CsPbBr₃ (space group R3̄c, no. 167) by evGW0@r²SCAN -> theoretical band gap 3.35 eV
Cd5S3Te2 (space group I-4m2), -2.25% uniaxial strain along [001], other dimensions held by revPBE0 -> theoretical band gap 2.18 eV; vs measured: CdS0.6Te0.4 (alloy): optical gap = 1.54 eV (film, direct allowed transition, Tauc plot)
ZrVS4 (space group Cm), on the lattice of ZrMoS4 by rVV10 -> theoretical band gap 0.00 eV
Al₆PAs₂Sb₃ (space group P3m1, no. 156), under biaxial strain of -0.75% in the (0001) plane by DFT-HSE06 -> theoretical band gap 1.03 eV
CaAuO₂ (space group C2/m, no. 12) by DFT-r2SCAN -> theoretical band gap 1.52 eV
SrFeRhP₂ (space group I4̄m2, no. 119) by DFT-HSE06 -> theoretical band gap 0.00 eV
Ba₃STe₂ (space group P3̄m1, no. 164) by evGW0@r²SCAN -> theoretical band gap 2.97 eV
Sc3Ir3Co3Al2In (space group Imm2) by DFT-HSE06 -> theoretical band gap 0.00 eV
InGa4Bi5 (space group I-4m2), on the lattice of InGa4Sb5 by DFT-HSE06 -> theoretical band gap 0.00 eV
ScO₂ (space group C2/m, no. 12) by mBJ -> theoretical band gap 4.81 eV
SrHOI (space group P6₃mc, no. 186), external pressure of 6 GPa by B3LYP+SOC -> theoretical band gap 5.14 eV
Zn2SiO4 (space group I-42m), at 6 GPa by DFT-HSE06 -> theoretical band gap 4.79 eV; vs measured: Zn2SiO4 (willemite, R-3) at ambient pressure: band gap = 5.4 eV
Sr2P2O7 (space group C2/m), +2.25% shear strain between [001] and [010] by DFT-HSE06 -> theoretical band gap 6.74 eV
SrSiF (space group R3̄m, no. 166) by HISS -> theoretical band gap 1.02 eV
Ca2MgN2 (space group C2/m), +1% biaxial strain in the (001) plane by DFT-PBEsol -> theoretical band gap 0.15 eV
GaB₃N₄ (space group Pm, no. 6) by r²SCAN+SOC -> theoretical band gap 2.93 eV
Pd3In (space group Pm-3m), +0.75% biaxial strain in the (111) plane by DFT-HSE06 -> theoretical band gap 0.00 eV
glaserite-type K₃LuV₂O₈ by DSH -> theoretical band gap 7.32 eV
Mg₂Au₄Se₃S₅ (space group P1, no. 1) by DFT (LDA) -> theoretical band gap 0.52 eV
CaAuAlSi2 (space group I-4m2) by LAK -> theoretical band gap 0.00 eV
CsAsF₆ (space group R3̄m, no. 166) by DFT-r2SCAN -> theoretical band gap 6.47 eV
Na2CdGeSeS3 (space group Cm) by vdW-DF3-opt1 -> theoretical band gap 1.81 eV
Li3ClBr2 (space group Imm2) by DFT-r2SCAN -> theoretical band gap 5.73 eV
Rb₂AsBr₅ (space group I4mm, no. 107) by DFT (LDA) -> theoretical band gap 2.51 eV
HgZn₃SeTe₃ (space group P3m1, no. 156) by DFT-PBEsol -> theoretical band gap 0.00 eV
In₂Ga₂S₃Te (space group Cm, no. 8) by HSE06+D3(BJ) -> theoretical band gap 1.57 eV
Au₂P₂SeS₃ (space group Cm, no. 8) by HSE06+D3(BJ) -> theoretical band gap 0.89 eV
Na₂CdSnTe₄ (space group I4̄, no. 82), keeping the Na₂ZnSnTe₄ lattice by r²SCAN+rVV10 -> theoretical band gap 1.45 eV
ZnAlSbTe (space group R3m) by DFT-HSE06 -> theoretical band gap 2.03 eV
SnIn₄S₇ (space group P3̄m1, no. 164), keeping the SnIn₄Se₇ lattice by r²SCAN+rVV10 -> theoretical band gap 0.24 eV
K₂LiScI₅Br (space group Cm, no. 8) by DFT-HSE06 -> theoretical band gap 3.44 eV
CsLiH₂ (space group R3m, no. 160) by B3LYP -> theoretical band gap 3.93 eV